Computed values

| Compound | Theory | Nearest surface Si distance from adsorbate Nb [Å] | Nearest-neighbor distance from adsorbate Nb to surface Nb [Å] | Nearest surface Si distance from adsorbate Br [Å] | Nearest surface Nb distance from adsorbate Br [Å] | Longest Nb-Br bond length in the adsorbate [Å] |
|---|---|---|---|---|---|---|
| NbBr4 adsorbed on the (10-12) facet of NbSi2 with Si as the terminating layer | rev-vdW-DF2 | 2.54 | 3.10 | 2.40 | 2.76 | 2.95 |